Calculated properties

Fe₆Ga₃Al₂V in Immm by DFT-r2SCAN (remark: doubtful: it relaxed to a cell whose proportions differ from the given one's by over 8%) => density of states within about 0.4 eV of the Fermi level 0.754 states/eV per atom, spin polarisation near the Fermi level -40.32 %, highest zone-centre vibration of the computed cell 338.5 cm⁻¹, largest spin moment on one atom 2.340 μB
AlPt in Pmma by PBEsol+SOC => density of states within about 0.4 eV of the Fermi level 0.325 states/eV per atom
ordered WIn₀.₅Ga₀.₅O₄ in Imm2 by HSE12 => density of states within about 0.4 eV of the Fermi level 0.207 states/eV per atom
ordered Sn₀.₂₅Ge₁.₇₅C in P3m1, uniaxial [11-20] strain of +0.5% by MS-B86bl => density of states within about 0.4 eV of the Fermi level 0.144 states/eV per atom
Sn₂Ge₉C in P3m1 by N12 => density of states within about 0.4 eV of the Fermi level 0.134 states/eV per atom
ordered ReS₀.₅Se₁.₅ in P-3m1 by r2SCAN+rVV10 => density of states within about 0.4 eV of the Fermi level 0.624 states/eV per atom
ordered Ga₂.₅Al₀.₅N₂Sb in P3m1 by SCAN (remark: doubtful) => density of states within about 0.4 eV of the Fermi level 0.215 states/eV per atom
Sc₃HfZr₂P₆ in C2/m by DFT-PBEsol => density of states within about 0.4 eV of the Fermi level 0.353 states/eV per atom
MnCoNi₂Te₈ in C2/m by DFT-r2SCAN (remark: not the ground state) => density of states within about 0.4 eV of the Fermi level 0.439 states/eV per atom, spin polarisation near the Fermi level 12.34 %, largest spin moment on one atom 3.546 μB
Cu₃SeS in R3 by vdW-DF3-opt2 => density of states within about 0.4 eV of the Fermi level 0.699 states/eV per atom, energy of mixing from Cu3S2 and Cu3Se2 in the R32 structure 3.679 meV/atom
ordered Pd₃In₁.₅Ga₀.₅Tl in Cmmm by DFT-HSE06 => density of states within about 0.4 eV of the Fermi level 0.278 states/eV per atom
Ni₂PtAg₃Bi₆ in R-3 by DFT-r2SCAN => density of states within about 0.4 eV of the Fermi level 0.373 states/eV per atom, highest zone-centre vibration of the computed cell 158.7 cm⁻¹, energy of mixing from PtAgBi2 and NiAgBi2 in the P-3m1 structure 1.073 meV/atom
Ir₅Pt in P4/mmm by r2SCAN+rVV10 => density of states within about 0.4 eV of the Fermi level 0.987 states/eV per atom
Ti₃VC₂ in R-3m by N12 => density of states within about 0.4 eV of the Fermi level 0.699 states/eV per atom
FeCoS₂ in P-4m2 by PBEsol+SOC => density of states within about 0.4 eV of the Fermi level 0.547 states/eV per atom
Ga₂Al₄N₃As₃ in P3m1 by r2SCAN+rVV10+SOC => density of states within about 0.4 eV of the Fermi level 0.062 states/eV per atom
Pd₉InSn₂ in P-3m1 by DFT-r2SCAN => density of states within about 0.4 eV of the Fermi level 0.575 states/eV per atom, highest zone-centre vibration of the computed cell 199.0 cm⁻¹, energy of mixing from Pd3Sn and Pd3In in the Pm-3m structure 0.704 meV/atom
Sr₂LaAl₉ in R-3m, lattice parameters set to Ca₂LaAl₉ values by OFR2 => density of states within about 0.4 eV of the Fermi level 0.448 states/eV per atom
ZnTa₃B₈ in P6/mmm, lattice parameters set to MgTa₃B₈ values by DFT-PBEsol => density of states within about 0.4 eV of the Fermi level 0.230 states/eV per atom
SnSi3CGe3 in Pm by mBEEF => density of states within about 0.4 eV of the Fermi level 0.108 states/eV per atom
Co4GaAl2Sn in Pmmm by r2SCAN+rVV10 => density of states within about 0.4 eV of the Fermi level 0.386 states/eV per atom, spin polarisation near the Fermi level 23.55 %, largest spin moment on one atom 0.837 μB, energy of mixing from Co4GaAl3 and Co4GaSn3 in the Pmmm structure 20.44 meV/atom
Zr3TiN2 in Amm2 by TM => density of states within about 0.4 eV of the Fermi level 0.521 states/eV per atom, energy of mixing from Zr2N and Ti2N in the Pnnm structure 33.81 meV/atom
orthorhombic NiGe in Pnma by OFR2 => density of states within about 0.4 eV of the Fermi level 0.320 states/eV per atom
Nb5W in Cmmm by DFT (LDA) => density of states within about 0.4 eV of the Fermi level 1.230 states/eV per atom